Calculated properties

According to RPBE ΔSCF on r2SCAN+rVV10 geometries, a surface Cu atom (bonded to 9 Cu, and to Ti of the adsorbate; level with the adsorbate-free surface's top heavy atom) beside intact adsorbed Ti(OMe)4 on Cu(111) (clean surface) (areal coverage of 1.14 per square nanometer) (remark: its lab check passed, but had no case like this) has an EB(Cu 2p3/2) (EF = 0, calibrated to one experimental line) of 932.62 eV and a binding energy offset of the copper 2p3/2 photoemission peak from the substrate's own peak of -0.19 eV.